{"compound": "Al8Mo3", "space_group": "C2/m", "system": "Mo-rich by 0.2 at.%, β = 101°", "method": "PBEsol + dilute-defect thermodynamics", "remark": "the same calculation in r2SCAN missed its lab check on diffusion in compounds; a lower path may exist", "apparent activation energy for diffusion parallel to c by the Mo vacancy mechanism at 300 °C, formation and migration energies combined [eV]": 7.11, "apparent c-axis diffusion activation energy at 300 °C, Al antisite–vacancy complex mechanism, formation plus migration [eV]": 11.49, "apparent c-axis diffusion activation energy at 300 °C, Mo antisite–vacancy complex mechanism, formation plus migration [eV]": 2.84, "effective activation energy for divacancy-mediated diffusion along the c axis at 300 °C (formation + migration) [eV]": 7.52, "apparent activation energy for diffusion parallel to c by the Mo interstitial mechanism at 300 °C, formation and migration energies combined [eV]": 4.92}
{"compound": "Mo3Si (trimolybdenum silicide)", "space_group": "Pm-3n", "system": "0.2 atomic percent excess molybdenum", "method": "RPBE + dilute-defect thermodynamics", "remark": "the same calculation in r2SCAN missed its lab check on diffusion in compounds", "effective diffusion activation energy at 300 °C, Mo-site vacancy mechanism, E_f + E_m [eV]": 3.54, "effective diffusion activation energy at 300 °C, Si-site vacancy mechanism, E_f + E_m [eV]": 5.69, "effective activation energy for diffusion via the Mo antisite-vacancy pair at 300 °C (formation + migration) [eV]": 5.10, "effective activation energy for diffusion via the Si antisite-vacancy pair at 300 °C (formation + migration) [eV]": 7.02, "effective E_a of diffusion by the divacancy mechanism at 300 °C, sum of formation and migration energies [eV]": 5.69, "E_a = E_f + E_m for diffusion by the Mo interstitial mechanism at 300 °C, effective value [eV]": 7.33}